First-principles data

Crystal	Space group	Case	Functional	Remark	Formation energy [eV]	experiment
CdZn2S3	P3m1, trigonal	neutral Zn vacancy defect (site 1 of 4), vs. pure elements, 36 atoms/cell	PET-MAD-S 1.6 (machine-learned potential)	-	4.36	-
tetragonal CsAuCl3 perovskite	I4/mmm	neutral Cl vacancy (site 1 of 2), 30-atom cell, from the pure elements	PBEsol	-	1.95	-
In2Ga3N5	Cm	neutral N vacancy (site 2 of 5), 30-atom cell, from the pure elements	PBEsol	doubtful: it relaxed to a cell whose proportions differ from the given one's by over 8%	2.83	-
BiSbN2F2	C2/c, monoclinic	neutral Sb vacancy defect, vs. pure elements, 24 atoms/cell	PET-OMat-S+D3(BJ) (machine-learned potential)	-	7.86	-
HfGa2-type TiAl2	-	neutral Ti-on-Al antisite defect (next to 8 Al and 4 Ti), aluminum-rich, 24 atoms/cell	PET-MAD-S 1.6 (machine-learned potential)	-	1.93	-
Li2Zn2PAs	R3m, rhombohedral	neutral As vacancy defect, 24-atom supercell under +1.2% (0001) biaxial strain ({111} of the parent cubic lattice), pure-element chemical potentials	r2SCAN	doubtful: it includes the strain energy of another functional's geometry	3.14	-
MgGeN2	R3m, rhombohedral	neutral N interstitial, vs. pure elements, 28 atoms/cell	PBEsol	-	2.74	-
Ta2NbC3	P-3m1	neutral Nb vacancy, 24-atom cell, from the pure elements	optB88-vdW	doubtful: it includes the strain energy of another functional's geometry	4.07	-
SnSiO4	Pc, monoclinic	neutral O vacancy defect (site 2 of 4), vs. pure elements, 24 atoms/cell	PBE+D3	-	3.07	-
Te	Pm-3m, cubic	neutral Te vacancy, vs. pure elements, 32 atoms/cell	PBEsol	-	0.42	Te (P3121): vacancy formation energy = 0.8 eV (single crystal, approximate, from quenched-in acceptor concentration attributed to vacancies, quenching)
Li6FeNiN4	I222, orthorhombic	neutral Li vacancy defect (next to 4 N), vs. pure elements, 24 atoms/cell	MACE-MPA-0 (machine-learned potential)	-	0.70	-
Sb6SeTe8	P1, triclinic	neutral Sb vacancy defect (site 4 of 6), vs. pure elements, 30 atoms/cell	PET-OMat-S+D3(BJ) (machine-learned potential)	-	1.30	-